First-principles data

Compound & Symmetry & System & Theory & Work function [eV] \\
\hline
monoclinic Sn$_5$Cu$_6$ & - & (510) facet, outermost layer CuSn$_3$, subsurface 2 Sn & r²SCAN & 4.53 \\
Cr$_4$CoNiS$_8$ & F$\bar{4}$3m, #216 & (110) facet, outermost layer half a plane of S, subsurface half a plane of Cr, half a plane of S and NiCoCr$_2$S$_4$ & r²SCAN & 5.42 \\
tolovkite (IrSbS) & P2$_1$3, #198 & (111) facet, outermost layer 3 Sb, subsurface S & r²SCAN & 4.61 \\
SnCr$_8$Cu$_3$S$_{16}$ & R3m, #160 & (0001) facet, outermost layer half a plane of Cr, subsurface Sn & r²SCAN & 4.41 \\
Bi$_2$FeGd$_6$ & P$\bar{6}$2m, #189 & (0001) facet, outermost layer Gd$_3$Fe, subsurface Gd$_3$Bi$_2$ & r²SCAN+rVV10 & 3.12 \\
Fe$_2$Si & P$\bar{3}$m1, #164 & (11$\bar{2}$0) facet, outermost layer Fe$_2$Si, subsurface Fe$_2$Si & r²SCAN & 4.76 \\
Al$_2$Pt$_2$Sr & I4/mmm, #139 & (101) facet, outermost layer Sr, subsurface Al & r²SCAN & 2.24 \\
TiTa5C3 & C2/m & (001) surface, ending in C over Ti & r²SCAN & 4.66 \\
Zn2NiO4 & Imma & (011) surface, ending in 2 O (out of 3 O) over Zn & r²SCAN & 6.45 \\
ThCr2Si2-type LaCo2Si2 & I4/mmm & (103) surface, ending in Co over Si & r²SCAN & 3.64 \\
CdSrGe & Pnma, #62 & (001) facet, outermost layer Sr, subsurface Ge & r²SCAN & 2.25 \\
La$_8$Ge$_3$Se$_5$ & R$\bar{3}$m, #166 & (10$\bar{1}$1) facet, outermost layer half a plane of La, subsurface GeSe$_3$, 4 La and Ge$_2$Se$_2$ & r²SCAN+rVV10 & 2.20 \\
Sc$_8$Te$_3$ & C2/m, #12 & (100) facet, outermost layer Sc, subsurface Sc and Sc & r²SCAN & 3.48 \\
Ag$_3$Mg$_4$ & I4/mmm, #139 & (001) facet, outermost layer Mg, subsurface Ag & r²SCAN & 3.22 \\
Heusler SnPd$_2$Sc & Fm$\bar{3}$m, #225 & (110) facet, outermost layer SnPd2Sc, subsurface SnPd2Sc & r²SCAN & 4.00 \\
kappa-phase Mo$_4$Zr$_9$O$_3$ & - & (0001) facet, outermost layer 3 Zr, subsurface MoO$_3$ & r²SCAN & 3.50 \\
Ag6SiO4(SO4) & I41/amd & (101) surface, ending in O over Ag & r²SCAN & 6.16 \\
LaZn2Al & Cmcm & (010) surface, ending in La over 2 Zn & r²SCAN & 3.10 \\
Pd$_2$SrP$_2$ & I4/mmm, #139 & (101) facet, outermost layer half a plane of Sr, subsurface Pd & r²SCAN & 2.16 \\
Tc$_7$U$_4$Si$_6$ & Im$\bar{3}$m, #229 & (100) facet, outermost layer Si, subsurface Tc$_5$Si$_4$ & r²SCAN & 4.79 \\
Al$_4$AuSrGe$_2$ & R$\bar{3}$m, #166 & (10$\bar{1}$1) facet, outermost layer Sr, subsurface Al & r²SCAN & 2.91 \\
Al$_4$CoFe$_3$ & P4/mmm, #123 & (001) facet, outermost layer Al, subsurface Fe, Al, Fe, Al and Co & r²SCAN & 4.36 \\
SnMgHo & I4/mmm, #139 & (110) facet, outermost layer HoSn, subsurface Mg & r²SCAN & 4.19 \\
Al$_3$Zr$_3$C$_5$ & P6$_3$/mmc, #194 & (0001) facet, outermost layer AlC, subsurface Al & r²SCAN & 4.42 \\
Cu3Au-type Ir$_3$Zr & - & (100) facet, outermost layer ZrIr, subsurface 2 Ir & r²SCAN & 4.69 \\
Ga$_4$Pt$_{13}$Y$_6$ & Im$\bar{3}$m, #229 & (211) facet, outermost layer half a plane of Ga, subsurface Y & r²SCAN & 3.40 \\
Ga$_5$IrSc$_3$ & P$\bar{6}$2m, #189 & (10$\bar{1}$1) facet, outermost layer Sc, subsurface Ga & r²SCAN & 3.49 \\
D1a Ni$_4$Mo & - & (101) facet, outermost layer Ni, subsurface Ni and Mo & r²SCAN & 4.73 \\
GaCr & R$\bar{3}$m, #166 & (02$\bar{2}$1) facet, outermost layer Ga, subsurface 2 Cr & r²SCAN & 4.32 \\
CuGeAsSe & R3m, #160 & (10$\bar{1}$1) facet, outermost layer Cu, subsurface As & r²SCAN & 5.20 \\
CuDySb$_2$ & P4/nmm, #129 & (100) facet, outermost layer CuDySb2, subsurface CuDySb2 & r²SCAN & 4.25 \\
Ca$_3$Sr$_6$Ba$_2$ & R$\bar{3}$m, #166 & (0001) facet, outermost layer Sr, subsurface Ba & r²SCAN & 2.76 \\